{"formula": "Al2 Cu1 Tc1", "sg": "Fm-3m, No. 225", "xc": "r2SCAN meta-GGA", "density [g/cm^3]": 6.72, "energy above the convex hull of competing phases [meV atom⁻¹]": 124, "cohesion energy [eV/atom]": 4.63, "DOS(E_F) [per eV per atom]": 0.52}
{"formula": "Cu4 N2 P4 U3", "sg": "I4/mmm, No. 139", "xc": "r2SCAN meta-GGA", "energy released on reaction with ice [eV per molecule]": 1.11}